First-principles data

We ran r2SCAN+rVV10 on a free-standing (-101) film of 8 cation layers cut from monoclinic (P21/c) ZrO2 (with 1 NH3 taken up on each face per 35 Å² cell) (remark: not checked against measurements) and found that its cation interlayer relaxation Δd_1,2 vs. bulk (counted from the surface inward, top and bottom averaged) is -6.5 %, its cation interlayer relaxation Δd_2,3 vs. bulk (counted from the surface inward, top and bottom averaged) is -0.7 %, its cation interlayer relaxation Δd_3,4 vs. bulk (counted from the surface inward, top and bottom averaged) is 0.9 % and its cation interlayer relaxation Δd_4,5 vs. bulk (counted from the surface inward, top and bottom averaged) is -1.0 %.
We ran r²SCAN on the 12 O atoms (those within 4 Å of the defect) at an O vacancy (charge 0; the missing O was bonded to 3 In; nearest metals In at 1.8 Å, In at 2.0 Å, In at 2.0 Å, Ga at 3.2 Å and In at 3.6 Å) in amorphous InGaO_x (In/Ga = 1/1) (remark: not checked against measurements; a learned potential made the glass) and found that its average defect-induced change in the initial-state O 1s binding energy of the same atoms is 0.09 eV.
When the SnS$_{2}$/Ga$_{2}$Se$_{3}$ heterobilayer with polar α-In$_{2}$Se$_{3}$-type Ga$_{2}$Se$_{3}$ ((1×1) on (1×1), polar sheet strained to be commensurate, its out-of-plane polarisation away from the SnS$_{2}$ stacked on its six-fold coordinated side) is calculated with rev-vdW-DF2 (remark: not checked against measurements), the valence band offset (SnS$_{2}$ VBM minus polar-layer VBM) is -0.955 eV, the vacuum-aligned VBM of SnS$_{2}$ (vacuum taken below the polar layer) is -5.666 eV, the conduction band offset ΔE$_{c}$ (SnS$_{2}$ minus polar layer) is -0.413 eV and the energy of the SnS$_{2}$ conduction band bottom minus the vacuum energy under the polar layer is -4.182 eV.
When a short-circuited Pd(111)/ZrO$_{2}$(001)/Pd(111) capacitor with a polar Pca2_1 film (8 cation planes thick, fcc Pd strained to fit the film, abrupt single-domain model, polarization counted from cubic fluorite, planes counted from the interface that the polarization points away from) is calculated with r2SCAN+rVV10 (remark: not checked against measurements; the electrode is strained by up to 5.9%), the N(E$_{F}$) in cation plane 1 is 0.045 per eV per cation, the N(E$_{F}$) in cation plane 2 is 0.0024 per eV per cation, the N(E$_{F}$) in cation plane 3 is 0.00016 per eV per cation, the N(E$_{F}$) in cation plane 4 is 1.4e-05 per eV per cation, the N(E$_{F}$) in cation plane 5 is 3e-05 per eV per cation and the N(E$_{F}$) in cation plane 6 is 0.00043 per eV per cation.
When *SiCl$_{4}$ → *SiCl$_{3}$ + *Cl over Rh(211) is calculated with harmonic transition-state theory on rev-vdW-DF2 (remark: this method missed its lab check on barriers; the saddle is mainly another motion than the bond's breaking; further bonds break past the saddle), the log10 k$_{fwd}$ (s⁻¹) at 200 °C is 11.3, the log10 k$_{fwd}$ (s⁻¹) at 300 °C is 11.5, the log10 k$_{fwd}$ (s⁻¹) at 400 °C is 11.6, the log10 of the reverse reaction rate per site in s⁻¹ at unit coverages and 300 °C is -7.8 and the reactive sticking coefficient at 300 °C (log10) is 0.0.
We ran r2SCAN-D4//ωB97X-D3(BJ) on the gas-phase dissociation TiCl2(OMe)2 → TiCl(OMe)2 + Cl (remark: not checked against measurements) and found that its bond dissociation energy at 0 K is 4.42 eV.
We ran transition-state theory on r2SCAN+rVV10 on the reaction [C2H3O2]* + HfCl4 → Cl* + [C2H3O2]HfCl3* at a full inhibitor layer of acetic acid (bound by AcOH + OH* → C2H3O2* + H2O; 3.8 per nm²) on amorphous RuO$_{2}$ film on Ru(0001) bearing 3.8 OH/nm² (model of the native oxide on Ru) (cell footprint 1.57 nm², gas pressure set to 10 Pa) (remark: not checked against measurements; from a constrained structure, not a true saddle; one patch of a glass that a learned potential made; with estimated vibrations) and found that its log10(A / s⁻¹) for the reaction from the adsorbed state at 250 °C is 13.1 and its base-10 logarithm of the unimolecular rate constant from the adsorbed state in s⁻¹ at 250 °C is -4.8.
When interstitial N in α-Al2O3 (R-3c) (charge +3, atom: N with 3 O at 1.42 to 1.46 Å and 2 Al at 2.19 to 2.29 Å, part of the defect) is calculated with r²SCAN (remark: metastable, as the same atoms form a lower defect), the ground-state partial charge on nitrogen from Bader analysis is 0.39 e.
We ran rev-vdW-DF2//r2SCAN+rVV10 on the reaction Mo(cht)(CO)3 → Mo(cht)(CO)2* + CO (Mo(cht)(CO)3 = tricarbonyl(cycloheptatriene)molybdenum) on a-TiO$_{2}$ slab with 4.1 surface OH per nm² (1.46 nm² periodic slab model) (remark: not checked against measurements; one patch of a glass that a learned potential made) and found that its energy change of reaction from isolated reactants to adsorbed products is 0.33 eV, its reaction energy between isolated reactants and isolated products is 0.51 eV and its desorption energy of the gaseous by-product is 0.18 eV.
We ran RPBE ΔSCF on r2SCAN+rVV10 geometries on a Cl atom (in Cl2OP; bonded to P, and to Cu of the surface) of reacted POCl3 (split into Cl2OP (on Cu) and Cl (on Cu)) on bare Cu(111) (coverage 1.14 per nm²) (remark: not checked against measurements; other products may be lower) and found that its Cl 2p3/2 XPS chemical shift referenced to Cl bonded to P in the free POCl$_{3}$ molecule after addition of the adsorbate-free surface's work function is -3.72 eV.
When the gas-phase dissociative electron attachment e⁻ + MoMeCl2 → MoCl2⁻ + CH3 is calculated with CCSD(T)//ωB97X-D3(BJ) (remark: not checked against measurements), the thermochemical reaction threshold ΔE(0 K) is 0.01 eV.
When Y-doped ferroelectric orthorhombic ZrO$_{2}$ (Pca2_1) with 12.5% of the cations substituted, the dopants clustered on neighboring sites and charge-compensating vacancies on 3.12% of the O sites (Zr$_{28}$Y$_{4}$O$_{62}$ cell at zero stress, coherent polarization reversal along the Pbcm pathway, O ions moving across the cation planes) is calculated with r²SCAN (remark: the same calculation in r2SCAN+rVV10 missed its lab check; the polar phase is strongly distorted; real films switch at far lower fields), the intrinsic E$_{c}$ from the steepest slope of the path (forward) is 18.6 MV/cm and the backward-switching intrinsic E$_{c}$, from the steepest gradient of the energy–polarization path is 30.2 MV/cm.